| formula | space group | theory | free-carrier plasma energy without interband screening [eV] | minimum principal-axis bare plasma energy ħω_p,min [eV] | lowest bulk plasmon energy [eV] | α_s (opaque sample) [%] | visible light transmittance of a 10 nm film [%] | width of the photon-energy range with hyperbolic dispersion [eV] |
|---|---|---|---|---|---|---|---|---|
| Y4MgRu2Zn | R-3m | r²SCAN | 4.07 | 3.95 | 12.49 | 46 | 27 | 0.00 |